First-principles data

With LDA, we obtain for a S_Te center (next to 1 Ag and 3 Ga) in silver gallium ditelluride in R3m (substituted fraction x = 1/14) a DOS near EF (about ±0.4 eV) of 0.290 states/eV per atom. With r2SCAN, we obtain for a neutral Nb vacancy (site 1 of 4) in TiNb4TaC6 in P1 (36-atom cell, from the pure elements) a formation energy E_f of 4.9 eV. Calculations on a (110) film of Ti3WIr2 (about 9 Å thick ({110} on the underlying cubic axes), with Ni for the outermost Ir) with HSE06 yield a calculated band gap of 0.0 eV. Calculations on a Cl_O center (2-fold site) in glaserite-type K₃YV₂O₈ (4.17% Cl-doped) with PBEsol yield a total spin moment per cell of 1.002 μB and a highest spin moment of any atom of 0.799 μB. Calculations on CsTlTe in P3m1 with LDA yield a Debye temperature (elastic) of 101.0 K. With r2SCAN, we obtain for a neutral Cu_Si center (next to 4 Ir and 1 Si) in Sr₂Ir₂CuSi₃ in Amm2 (32-atom host supercell) a DOS near EF (about ±0.4 eV) of 0.388 states/eV per atom. With HSEsol, we obtain for 4H-SiC in P63mc a calculated band gap of 3.1 eV. Experimentally, it has a band gap of 3.2 eV (4H, indirect). Calculations on UCoGe(0 1 0) surface in Pnma (film 6.5 angstroms in thickness) with rVV10 yield a workfunction of 3.9 eV. Calculations on a neutral Hf-on-Ti antisite (next to 3 C and 3 N) in HfTi3C2N2 in R-3m (32-atom cell, from the pure elements) with SevenNet-0 (machine-learned potential) yield a formation energy E_f of -0.1 eV. Calculations on MgMnZn₆(0 1 0) surface in Amm2 (film 12.4 angstroms in thickness) with BEEF-vdW yield a net spin moment of 0.3 μ_B/atom. With r²SCAN+rVV10, we obtain for Zr₃Pd₂In(1 1 0) surface in P4/mmm (film 4.4 angstroms in thickness) a DOS near EF (about ±0.2 eV) of 1.339 states/eV per atom. With HISS+SOC, we obtain for AuCuGa₂O₄(112̄0) surface in P6̄m2 (film 6.0 angstroms in thickness) (remark: doubtful: it includes the strain energy of another functional's geometry) a surface energy of 0.9 J/m2.